Within PBEsol on HSE06 geometries, Mg on Al's site next to interstitial H in alpha-Al2O3 [R-3c] (charge -1, spin 1/2, about C3 symmetry, nucleus: Al with 6 O at 1.88 to 1.97 Å and 1 H at 1.91 Å, 1.91 Å from the atom with the most spin) (remark: this charge is never the stable one; the isotropic part lacks core polarization) is found to have an isotropic ²⁷Al hyperfine coupling a of -17.1 MHz and an axial ²⁷Al hyperfine coupling b (A∥ = a + 2b) of 3.42 MHz.